Simulation summary

| compound | system | method | remark | potential energy (relative to the slab at rest and the projectile far away) [eV] |
|---|---|---|---|---|
| Cl-terminated Si(100)-(2×1) (one Cl per dimer atom) | one impact of a neutral 15 eV Ar atom, incident along the normal, aimed at a point 0.1 Å from the highest atom, which is Cl, on a line that passes 0.10 Å from Cl 1.9 Å above the top and 0.67 Å from Si at the top, slab at 0 K, at the moment of the greatest force on the projectile | RPBE on r2SCAN geometries | not checked against measurements; one trajectory, not a mean | 8.54 |
| bare monoclinic HfO2(-111) | one impact of a neutral 35 eV Ar atom, incident along the normal, aimed at a point 0.1 Å from the highest atom, which is O, on a line that passes 0.10 Å from O at the top and 1.82 Å from Hf 0.9 Å below the top, slab at 0 K, at the moment of the greatest force on the projectile | r2SCAN | not checked against measurements; one trajectory, not a mean | 14.86 |